{"compound": "cubic ordered InAs0.25P0.75", "space_group": "P-43m", "system": "P-site Ge (Ge(P)), 1 in every 12 substituted", "method": "PET-OMAD-S (machine-learned potential)", "substitution energy [eV]": 1.17}